DFT results

the aqueous oxidation of the Si-Si bond of Si(SiH3)(CH3)(OH)-SiH3 (a cluster model of silicon with carbon) by HO2⁻ (3 further explicit waters, etchant at 1 mol/L, multistep oxidation) was studied in ωB97M-V/SMD//B3LYP-D4 (remark: this method missed its lab check), where its gas-phase ΔEel part of the activation Gibbs energy at 25 °C equals 27.8 kJ/mol, its ΔΔG‡_solv (continuum model, 25 °C) equals 0.6 kJ/mol, its ZPE part of the Gibbs barrier (25 °C) equals 1.1 kJ/mol, its thermal enthalpy contribution to ΔG‡ at 25 °C equals -3.0 kJ/mol and its entropic contribution (−TΔS‡) to the Gibbs free energy of activation at 25 °C equals 9.1 kJ/mol.
Within ωB97M-V/SMD//B3LYP-D4, the aqueous oxidation of the Si-Si bond of Si(SiH3)(OH)2-SiH3 (a cluster model of silicon) by H2O2 with F⁻ (3 further explicit waters, etchant at 1 mol/L, its parts already together, multistep oxidation) (remark: this method missed its lab check) is found to have a gas-phase ΔEel part of the activation Gibbs energy at 25 °C of -67.0 kJ/mol, a ΔΔG‡_solv (continuum model, 25 °C) of 79.5 kJ/mol, a ZPE part of the Gibbs barrier (25 °C) of -5.4 kJ/mol, a thermal enthalpy contribution to ΔG‡ at 25 °C of 0.7 kJ/mol and an entropic contribution (−TΔS‡) to the Gibbs free energy of activation at 25 °C of 50.9 kJ/mol.
Within ωB97M-V/SMD//B3LYP-D4, Si-F acid hydrolysis of Si(SiH3)3-F with H3O⁺ (halogen-etched Si cluster model, aqueous) (1 further explicit water, etchant at 1 mol/L, direct path with no adduct) (remark: this method missed its lab check; rough, as its top isn't a saddle; with so few waters the separated reactants lie too high, so the etchant seems too reactive) is found to have a gas-phase ΔEel part of the activation Gibbs energy at 25 °C of 6.5 kJ/mol, a ΔΔG‡_solv (continuum model, 25 °C) of 43.6 kJ/mol, a ZPE part of the Gibbs barrier (25 °C) of 10.4 kJ/mol, a thermal enthalpy contribution to ΔG‡ at 25 °C of 1.1 kJ/mol and an entropic contribution (−TΔS‡) to the Gibbs free energy of activation at 25 °C of 41.1 kJ/mol.
Within ωB97M-V/SMD//B3LYP-D4, the breaking of the In-P bond in a cluster model of InP, InCl2(H2O)-PH2, on reaction with HF in the aqueous phase (3 further explicit waters, etchant at 1 mol/L, a path on which the metal first binds the new group) (remark: this method missed its lab check; the metal has fewer neighbors than in many solids, so may react far more easily than its film; the metal may hold too few waters; ωB97M-V's barriers on metals are below measured ones) is found to have a gas-phase ΔEel part of the activation Gibbs energy at 25 °C of -3.1 kJ/mol, a ΔΔG‡_solv (continuum model, 25 °C) of 17.6 kJ/mol, a ZPE part of the Gibbs barrier (25 °C) of -1.8 kJ/mol, a thermal enthalpy contribution to ΔG‡ at 25 °C of -0.2 kJ/mol and an entropic contribution (−TΔS‡) to the Gibbs free energy of activation at 25 °C of 53.8 kJ/mol.
water-induced Si–Cl scission in SiCl3-Cl under aqueous conditions (3 further explicit waters, in pure water, associative path) was studied in ωB97M-V/SMD//B3LYP-D4 (remark: this method missed its lab check), where its gas-phase ΔEel part of the activation Gibbs energy at 25 °C equals 26.2 kJ/mol, its ΔΔG‡_solv (continuum model, 25 °C) equals -25.8 kJ/mol, its ZPE part of the Gibbs barrier (25 °C) equals 4.4 kJ/mol, its thermal enthalpy contribution to ΔG‡ at 25 °C equals 3.0 kJ/mol and its entropic contribution (−TΔS‡) to the Gibbs free energy of activation at 25 °C equals 38.4 kJ/mol.
Within ωB97M-V/SMD//B3LYP-D4, the reaction in water of the OH⁻ anion with the silicon nitride model compound Si(NH2)2F-NHSiH3 to break the Si–N bond (3 further explicit waters, etchant at 1 mol/L, associative path) (remark: this method missed its lab check; ωB97M-V's Si-N barriers are far below those from measured etch rates) is found to have a gas-phase ΔEel part of the activation Gibbs energy at 25 °C of -73.1 kJ/mol, a ΔΔG‡_solv (continuum model, 25 °C) of 57.9 kJ/mol, a ZPE part of the Gibbs barrier (25 °C) of 10.7 kJ/mol, a thermal enthalpy contribution to ΔG‡ at 25 °C of -3.1 kJ/mol and an entropic contribution (−TΔS‡) to the Gibbs free energy of activation at 25 °C of 59.1 kJ/mol.
Si(OSiH3)(CH3)2–OSiH3 + F⁻(aq) (Si–O cleavage, low-k OSG cluster model) (3 further explicit waters, etchant at 1 mol/L, direct path with no adduct) was studied in ωB97M-V/SMD//B3LYP-D4 (remark: this method missed its lab check; a lower path may exist), where its gas-phase ΔEel part of the activation Gibbs energy at 25 °C equals 29.3 kJ/mol, its ΔΔG‡_solv (continuum model, 25 °C) equals 20.7 kJ/mol, its ZPE part of the Gibbs barrier (25 °C) equals 6.9 kJ/mol, its thermal enthalpy contribution to ΔG‡ at 25 °C equals 0.9 kJ/mol and its entropic contribution (−TΔS‡) to the Gibbs free energy of activation at 25 °C equals 55.8 kJ/mol.
H3O⁺-mediated Sc–N bond hydrolysis in Sc(OH)2(H2O)–NHSc(OH)2(H2O) (ScN cluster model) in aqueous solution (3 further explicit waters, etchant at 1 mol/L, hydrolysis) was studied in ωB97M-V/SMD//B3LYP-D4 (remark: this method missed its lab check; the metal has fewer neighbors than in many solids, so may react far more easily than its film; the metal may hold too few waters; ωB97M-V's barriers on metals are below measured ones; forms with a further bridge, which can be much lower, were left out), where its gas-phase ΔEel part of the activation Gibbs energy at 25 °C equals 39.0 kJ/mol, its ΔΔG‡_solv (continuum model, 25 °C) equals 12.9 kJ/mol, its ZPE part of the Gibbs barrier (25 °C) equals 3.1 kJ/mol, its thermal enthalpy contribution to ΔG‡ at 25 °C equals -4.9 kJ/mol and its entropic contribution (−TΔS‡) to the Gibbs free energy of activation at 25 °C equals 9.9 kJ/mol.
the aqueous cleavage of the B-N bond of B(NH2)(OH)-NHB(NH2)2 (a cluster model of boron nitride) by acid hydrolysis with H3O⁺ (3 further explicit waters, etchant at 1 mol/L, associative path) was studied in ωB97M-V/SMD//B3LYP-D4 (remark: this method missed its lab check; probably overstates the barrier, as another protonated group would leave first), where its gas-phase ΔEel part of the activation Gibbs energy at 25 °C equals 60.8 kJ/mol, its ΔΔG‡_solv (continuum model, 25 °C) equals -7.2 kJ/mol, its ZPE part of the Gibbs barrier (25 °C) equals -12.2 kJ/mol, its thermal enthalpy contribution to ΔG‡ at 25 °C equals -4.6 kJ/mol and its entropic contribution (−TΔS‡) to the Gibbs free energy of activation at 25 °C equals 9.0 kJ/mol.
Within ωB97M-V/SMD//B3LYP-D4, the oxidative reaction of H2O2 with the Ge–H bond of Ge(SiH3)3–H (a molecular model of SiGe) in aqueous medium (3 further explicit waters, etchant at 1 mol/L, one-step oxidation) (remark: this method missed its lab check; B3LYP-D4 and ωB97M-V disagree, so the saddle may be misplaced; probably too high, as this functional overestimates saddles with a long O-O bond; ωB97M-V's barriers for Ge and SiGe are far above those from measured etch rates) is found to have a gas-phase ΔEel part of the activation Gibbs energy at 25 °C of 79.3 kJ/mol, a ΔΔG‡_solv (continuum model, 25 °C) of 39.3 kJ/mol, a ZPE part of the Gibbs barrier (25 °C) of -6.8 kJ/mol, a thermal enthalpy contribution to ΔG‡ at 25 °C of 1.8 kJ/mol and an entropic contribution (−TΔS‡) to the Gibbs free energy of activation at 25 °C of 48.0 kJ/mol.
Within ωB97M-V/SMD//B3LYP-D4, Ga–O scission by H3PO4(aq) in a cluster model of In, Ga, Zn or Sn oxide such as IGZO or ITO (Ga(OH)2(H2O)–OZn(OH)(H2O)2) (3 further explicit waters, etchant at 1 mol/L, a path on which the metal first binds the new group) (remark: this method missed its lab check; the metal has fewer neighbors than in many solids, so may react far more easily than its film; the metal may hold too few waters; ωB97M-V's barriers on metals are below measured ones; forms with a further bridge, which can be much lower, were left out) is found to have a gas-phase ΔEel part of the activation Gibbs energy at 25 °C of -14.1 kJ/mol, a ΔΔG‡_solv (continuum model, 25 °C) of 61.7 kJ/mol, a ZPE part of the Gibbs barrier (25 °C) of -2.6 kJ/mol, a thermal enthalpy contribution to ΔG‡ at 25 °C of -1.2 kJ/mol and an entropic contribution (−TΔS‡) to the Gibbs free energy of activation at 25 °C of 1.3 kJ/mol.
Within ωB97M-V/SMD//B3LYP-D4, the SiH2(OH)-Si(SiH3)(GeH3)2/H2O etch reaction (SiGe cluster model, Si-Si bond breaking, aqueous) (3 further explicit waters, in pure water, direct path with no adduct) (remark: this method missed its lab check) is found to have a gas-phase ΔEel part of the activation Gibbs energy at 25 °C of 54.6 kJ/mol, a ΔΔG‡_solv (continuum model, 25 °C) of -25.0 kJ/mol, a ZPE part of the Gibbs barrier (25 °C) of 4.1 kJ/mol, a thermal enthalpy contribution to ΔG‡ at 25 °C of -4.2 kJ/mol and an entropic contribution (−TΔS‡) to the Gibbs free energy of activation at 25 °C of 53.6 kJ/mol.
Within ωB97M-V/SMD//B3LYP-D4, the aqueous cleavage of the Si-O bond of Si(CH3)(OH)2-OSiH3 (a cluster model of a low-k organosilicate) by H2F3⁻ (3 further explicit waters, etchant at 1 mol/L, associative path) (remark: this method missed its lab check) is found to have a gas-phase ΔEel part of the activation Gibbs energy at 25 °C of -73.6 kJ/mol, a ΔΔG‡_solv (continuum model, 25 °C) of 57.8 kJ/mol, a ZPE part of the Gibbs barrier (25 °C) of 11.7 kJ/mol, a thermal enthalpy contribution to ΔG‡ at 25 °C of -0.7 kJ/mol and an entropic contribution (−TΔS‡) to the Gibbs free energy of activation at 25 °C of 56.6 kJ/mol.
Within ωB97M-V/SMD//B3LYP-D4, the aqueous cleavage of the Si-H bond of Si(OH)-H on an edge of a ten-atom cage cut from silicon and capped with H, as on a (100) face (a cluster model of silicon) by HF (3 further explicit waters, etchant at 1 mol/L, associative path) (remark: this method missed its lab check) is found to have a gas-phase ΔEel part of the activation Gibbs energy at 25 °C of 24.5 kJ/mol, a ΔΔG‡_solv (continuum model, 25 °C) of -3.9 kJ/mol, a ZPE part of the Gibbs barrier (25 °C) of -4.3 kJ/mol, a thermal enthalpy contribution to ΔG‡ at 25 °C of 1.2 kJ/mol and an entropic contribution (−TΔS‡) to the Gibbs free energy of activation at 25 °C of 48.0 kJ/mol.
the cleavage of the Al-O bond in Al(OH)2(H2O)-OSi(OH)3 (a model cluster for Al silicate) by aqueous HBr (3 further explicit waters, etchant at 1 mol/L, its parts already together, a path on which the metal first binds the new group) was studied in ωB97M-V/SMD//B3LYP-D4 (remark: this method missed its lab check; the metal has fewer neighbors than in many solids, so may react far more easily than its film; the metal may hold too few waters; ωB97M-V's barriers on metals are below measured ones; forms with a further bridge, which can be much lower, were left out), where its gas-phase ΔEel part of the activation Gibbs energy at 25 °C equals -8.2 kJ/mol, its ΔΔG‡_solv (continuum model, 25 °C) equals 72.8 kJ/mol, its ZPE part of the Gibbs barrier (25 °C) equals -4.8 kJ/mol, its thermal enthalpy contribution to ΔG‡ at 25 °C equals -1.3 kJ/mol and its entropic contribution (−TΔS‡) to the Gibbs free energy of activation at 25 °C equals 1.8 kJ/mol.
the aqueous cleavage of the Si-O bond of Si(OSiH3)(OH)F-OSiH3 (a cluster model of SiO2) by F⁻ (3 further explicit waters, etchant at 1 mol/L, associative path) was studied in ωB97M-V/SMD//B3LYP-D4 (remark: this method missed its lab check), where its gas-phase ΔEel part of the activation Gibbs energy at 25 °C equals 47.4 kJ/mol, its ΔΔG‡_solv (continuum model, 25 °C) equals 22.2 kJ/mol, its ZPE part of the Gibbs barrier (25 °C) equals -4.5 kJ/mol, its thermal enthalpy contribution to ΔG‡ at 25 °C equals -2.9 kJ/mol and its entropic contribution (−TΔS‡) to the Gibbs free energy of activation at 25 °C equals 7.3 kJ/mol.
the aqueous cleavage of the Ge-H bond of GeH3-H by HF (3 further explicit waters, etchant at 1 mol/L, direct path with no adduct) was studied in ωB97M-V/SMD//B3LYP-D4 (remark: this method missed its lab check; ωB97M-V's barriers for Ge and SiGe are far above those from measured etch rates), where its gas-phase ΔEel part of the activation Gibbs energy at 25 °C equals 129.8 kJ/mol, its ΔΔG‡_solv (continuum model, 25 °C) equals -26.5 kJ/mol, its ZPE part of the Gibbs barrier (25 °C) equals -0.9 kJ/mol, its thermal enthalpy contribution to ΔG‡ at 25 °C equals -0.9 kJ/mol and its entropic contribution (−TΔS‡) to the Gibbs free energy of activation at 25 °C equals 40.9 kJ/mol.
Within ωB97M-V/SMD//B3LYP-D4, the cleavage of the Si–Si bond in the Si cluster model Si(OH)3-SiH3 by aqueous OH⁻ (3 further explicit waters, etchant at 1 mol/L, associative path) (remark: this method missed its lab check) is found to have a gas-phase ΔEel part of the activation Gibbs energy at 25 °C of 16.9 kJ/mol, a ΔΔG‡_solv (continuum model, 25 °C) of 23.3 kJ/mol, a ZPE part of the Gibbs barrier (25 °C) of -1.2 kJ/mol, a thermal enthalpy contribution to ΔG‡ at 25 °C of -3.9 kJ/mol and an entropic contribution (−TΔS‡) to the Gibbs free energy of activation at 25 °C of 10.4 kJ/mol.
Within ωB97M-V/SMD//B3LYP-D4, the aqueous cleavage of the Si-O bond of SiH-O at a corner of the cage Si4O6, whose other corners bear H (a cluster model of hydrogen silsesquioxane) by water (helped by H3PO4) (3 further explicit waters, etchant at 1 mol/L, associative path) (remark: this method missed its lab check; a lower path may exist) is found to have a gas-phase ΔEel part of the activation Gibbs energy at 25 °C of -10.9 kJ/mol, a ΔΔG‡_solv (continuum model, 25 °C) of 1.9 kJ/mol, a ZPE part of the Gibbs barrier (25 °C) of 7.7 kJ/mol, a thermal enthalpy contribution to ΔG‡ at 25 °C of 0.4 kJ/mol and an entropic contribution (−TΔS‡) to the Gibbs free energy of activation at 25 °C of 56.3 kJ/mol.
Within ωB97M-V/SMD//B3LYP-D4, the aqueous cleavage of the Al-O bond of [Al(OH)(H2O)4-OH2]²⁺ by water (3 further explicit waters, in pure water, water exchange) (remark: this method missed its lab check; continuum solvation is poor at so high a charge; ωB97M-V's barriers on metals are below measured ones) is found to have a gas-phase ΔEel part of the activation Gibbs energy at 25 °C of 47.4 kJ/mol, a ΔΔG‡_solv (continuum model, 25 °C) of -5.8 kJ/mol, a ZPE part of the Gibbs barrier (25 °C) of -6.1 kJ/mol, a thermal enthalpy contribution to ΔG‡ at 25 °C of 2.2 kJ/mol and an entropic contribution (−TΔS‡) to the Gibbs free energy of activation at 25 °C of -6.1 kJ/mol.
the aqueous cleavage of the Si-N bond of Si(NH2)3-NH2 (a cluster model of silicon nitride) by HO2⁻ (keeping its O-O bond) (3 further explicit waters, etchant at 1 mol/L, associative path) was studied in ωB97M-V/SMD//B3LYP-D4 (remark: this method missed its lab check; ωB97M-V's Si-N barriers are far below those from measured etch rates), where its gas-phase ΔEel part of the activation Gibbs energy at 25 °C equals -29.5 kJ/mol, its ΔΔG‡_solv (continuum model, 25 °C) equals 15.9 kJ/mol, its ZPE part of the Gibbs barrier (25 °C) equals 11.3 kJ/mol, its thermal enthalpy contribution to ΔG‡ at 25 °C equals -2.1 kJ/mol and its entropic contribution (−TΔS‡) to the Gibbs free energy of activation at 25 °C equals 54.0 kJ/mol.
Within ωB97M-V/SMD//B3LYP-D4, the aqueous cleavage of the Ga-As bond of Ga(OH)2(H2O)-AsH2 (a cluster model of GaAs) by acid hydrolysis with H3O⁺ (2 further explicit waters, etchant at 1 mol/L, hydrolysis) (remark: this method missed its lab check; the metal has fewer neighbors than in many solids, so may react far more easily than its film; the metal may hold too few waters; ωB97M-V's barriers on metals are below measured ones) is found to have a gas-phase ΔEel part of the activation Gibbs energy at 25 °C of 120.4 kJ/mol, a ΔΔG‡_solv (continuum model, 25 °C) of -37.0 kJ/mol, a ZPE part of the Gibbs barrier (25 °C) of -12.7 kJ/mol, a thermal enthalpy contribution to ΔG‡ at 25 °C of -1.7 kJ/mol and an entropic contribution (−TΔS‡) to the Gibbs free energy of activation at 25 °C of 3.6 kJ/mol.
the aqueous cleavage of the In-N bond of [In(OH)3-NH2]⁻ (a cluster model of InN in an alkali) by water (3 further explicit waters, in pure water, hydrolysis) was studied in ωB97M-V/SMD//B3LYP-D4 (remark: this method missed its lab check; the metal has fewer neighbors than in many solids, so may react far more easily than its film; the metal may hold too few waters; ωB97M-V's barriers on metals are below measured ones), where its gas-phase ΔEel part of the activation Gibbs energy at 25 °C equals 27.8 kJ/mol, its ΔΔG‡_solv (continuum model, 25 °C) equals 8.0 kJ/mol, its ZPE part of the Gibbs barrier (25 °C) equals -4.1 kJ/mol, its thermal enthalpy contribution to ΔG‡ at 25 °C equals 0.9 kJ/mol and its entropic contribution (−TΔS‡) to the Gibbs free energy of activation at 25 °C equals -3.8 kJ/mol.
Within ωB97M-V/SMD//B3LYP-D4, Si–N bond cleavage by F⁻ in the silicon nitride cluster model Si(OH)3-NH2 in aqueous solution (2 further explicit waters, etchant at 1 mol/L, associative path) (remark: this method missed its lab check; ωB97M-V's Si-N barriers are far below those from measured etch rates) is found to have a gas-phase ΔEel part of the activation Gibbs energy at 25 °C of -116.5 kJ/mol, a ΔΔG‡_solv (continuum model, 25 °C) of 83.2 kJ/mol, a ZPE part of the Gibbs barrier (25 °C) of 14.4 kJ/mol, a thermal enthalpy contribution to ΔG‡ at 25 °C of -3.6 kJ/mol and an entropic contribution (−TΔS‡) to the Gibbs free energy of activation at 25 °C of 56.4 kJ/mol.
the breaking of the Si-Ge bond in a cluster model of SiGe, SiH2(GeH3)-GeH3, on reaction with H3PO4 in the aqueous phase (3 further explicit waters, etchant at 1 mol/L, direct path with no adduct) was studied in ωB97M-V/SMD//B3LYP-D4 (remark: this method missed its lab check; ωB97M-V's barriers for Ge and SiGe are far above those from measured etch rates), where its gas-phase ΔEel part of the activation Gibbs energy at 25 °C equals 71.5 kJ/mol, its ΔΔG‡_solv (continuum model, 25 °C) equals -13.6 kJ/mol, its ZPE part of the Gibbs barrier (25 °C) equals 1.6 kJ/mol, its thermal enthalpy contribution to ΔG‡ at 25 °C equals -0.9 kJ/mol and its entropic contribution (−TΔS‡) to the Gibbs free energy of activation at 25 °C equals 55.7 kJ/mol.
the aqueous cleavage of the In-O bond of In(OH)2(H2O)-OGa(OH)2(H2O) (a cluster model of an oxide of In, Ga, Zn or Sn, such as IGZO or ITO) by oxalic acid (3 further explicit waters, etchant at 1 mol/L, a path on which the metal first binds the new group) was studied in ωB97M-V/SMD//B3LYP-D4 (remark: this method missed its lab check; the metal has fewer neighbors than in many solids, so may react far more easily than its film; the metal may hold too few waters; ωB97M-V's barriers on metals are below measured ones; forms with a further bridge, which can be much lower, were left out), where its gas-phase ΔEel part of the activation Gibbs energy at 25 °C equals 128.6 kJ/mol, its ΔΔG‡_solv (continuum model, 25 °C) equals -64.5 kJ/mol, its ZPE part of the Gibbs barrier (25 °C) equals 2.3 kJ/mol, its thermal enthalpy contribution to ΔG‡ at 25 °C equals -4.8 kJ/mol and its entropic contribution (−TΔS‡) to the Gibbs free energy of activation at 25 °C equals 10.2 kJ/mol.
Within ωB97M-V/SMD//B3LYP-D4, H3O⁺-mediated In–O bond hydrolysis in In(OH)2(H2O)–OIn(OH)2(H2O) (In2O3 cluster model) in aqueous solution (3 further explicit waters, etchant at 1 mol/L, hydrolysis) (remark: this method missed its lab check; the metal has fewer neighbors than in many solids, so may react far more easily than its film; the metal may hold too few waters; ωB97M-V's barriers on metals are below measured ones; forms with a further bridge, which can be much lower, were left out) is found to have a gas-phase ΔEel part of the activation Gibbs energy at 25 °C of 62.0 kJ/mol, a ΔΔG‡_solv (continuum model, 25 °C) of -10.2 kJ/mol, a ZPE part of the Gibbs barrier (25 °C) of -2.1 kJ/mol, a thermal enthalpy contribution to ΔG‡ at 25 °C of -2.9 kJ/mol and an entropic contribution (−TΔS‡) to the Gibbs free energy of activation at 25 °C of 5.1 kJ/mol.
Within ωB97M-V/SMD//B3LYP-D4, the aqueous oxidation of the Ge-Sn bond of Ge(OH)3-SnH3 (a cluster model of GeSn) by H2O2 (3 further explicit waters, etchant at 1 mol/L, multistep oxidation) (remark: this method missed its lab check; probably too high, as this functional overestimates saddles with a long O-O bond) is found to have a gas-phase ΔEel part of the activation Gibbs energy at 25 °C of -35.6 kJ/mol, a ΔΔG‡_solv (continuum model, 25 °C) of 107.6 kJ/mol, a ZPE part of the Gibbs barrier (25 °C) of 0.3 kJ/mol, a thermal enthalpy contribution to ΔG‡ at 25 °C of -3.0 kJ/mol and an entropic contribution (−TΔS‡) to the Gibbs free energy of activation at 25 °C of 59.9 kJ/mol.
Within ωB97M-V/SMD//B3LYP-D4, the reaction of NH2OH, via its O atom, with the ZrO2 cluster model Zr(OH)3-OZr(OH)3 that breaks the Zr–O bond in aqueous solution (3 further explicit waters, etchant at 1 mol/L, direct path with no adduct) (remark: this method missed its lab check; the metal has fewer neighbors than in many solids, so may react far more easily than its film; the metal may hold too few waters; ωB97M-V's barriers on metals are below measured ones; forms with a further bridge, which can be much lower, were left out) is found to have a gas-phase ΔEel part of the activation Gibbs energy at 25 °C of 63.3 kJ/mol, a ΔΔG‡_solv (continuum model, 25 °C) of -8.4 kJ/mol, a ZPE part of the Gibbs barrier (25 °C) of -3.1 kJ/mol, a thermal enthalpy contribution to ΔG‡ at 25 °C of 0.0 kJ/mol and an entropic contribution (−TΔS‡) to the Gibbs free energy of activation at 25 °C of -0.8 kJ/mol.
Within ωB97M-V/SMD//B3LYP-D4, the Si-O bond-breaking step in wet etching of Ga silicate by aqueous HF (cluster model Si(OH)3-OGa(OH)2(H2O)) (3 further explicit waters, etchant at 1 mol/L, associative path) (remark: this method missed its lab check; the metal has fewer neighbors than in many solids, so may react far more easily than its film; the metal may hold too few waters; forms with a further bridge, which can be much lower, were left out) is found to have a gas-phase ΔEel part of the activation Gibbs energy at 25 °C of 52.4 kJ/mol, a ΔΔG‡_solv (continuum model, 25 °C) of -2.9 kJ/mol, a ZPE part of the Gibbs barrier (25 °C) of -4.5 kJ/mol, a thermal enthalpy contribution to ΔG‡ at 25 °C of -3.9 kJ/mol and an entropic contribution (−TΔS‡) to the Gibbs free energy of activation at 25 °C of 8.6 kJ/mol.
Within ωB97M-V/SMD//B3LYP-D4, the aqueous cleavage of the Si-O bond of SiH(OSiH3)2-OSiH3 (a cluster model of hydrogen silsesquioxane) by acid hydrolysis with H3O⁺ (3 further explicit waters, etchant at 1 mol/L, associative path) (remark: this method missed its lab check; probably too high, as the hydronium must stay beside the bond) is found to have a gas-phase ΔEel part of the activation Gibbs energy at 25 °C of -9.6 kJ/mol, a ΔΔG‡_solv (continuum model, 25 °C) of 29.4 kJ/mol, a ZPE part of the Gibbs barrier (25 °C) of 6.5 kJ/mol, a thermal enthalpy contribution to ΔG‡ at 25 °C of -5.1 kJ/mol and an entropic contribution (−TΔS‡) to the Gibbs free energy of activation at 25 °C of 68.7 kJ/mol.
the aqueous cleavage of the Si-O bond of Si(OSiH3)2F-OSiH3 (a cluster model of SiO2) by water (helped by NH4⁺) (3 further explicit waters, etchant at 1 mol/L, associative path) was studied in ωB97M-V/SMD//B3LYP-D4 (remark: this method missed its lab check), where its gas-phase ΔEel part of the activation Gibbs energy at 25 °C equals 41.1 kJ/mol, its ΔΔG‡_solv (continuum model, 25 °C) equals -57.9 kJ/mol, its ZPE part of the Gibbs barrier (25 °C) equals 16.5 kJ/mol, its thermal enthalpy contribution to ΔG‡ at 25 °C equals -7.4 kJ/mol and its entropic contribution (−TΔS‡) to the Gibbs free energy of activation at 25 °C equals 74.1 kJ/mol.